compound, space group, system, theory, remark, result
(110) NaLi2Sb surface, Fm-3m, 12.0 Å slab, MS0, doubtful: it includes the strain energy of another functional's geometry, surface energy 0.53 J/m2
La4Zn2In, R-3m, -, GGA-PBEsol, -, lattice constant a 5.223 Å; unit-cell parameter c 25.08 Å
Sr3MgC8, Cm, -, GGA-PBEsol, doubtful, hole eff. mass (directional harmonic avg.) 6.749 m_0
YSeO3F, P21/c, "sulfur incorporated on the selenium sublattice (SSe), site fraction 1/4", GGA-PBEsol, -, substitution energy E_sub -1.02 eV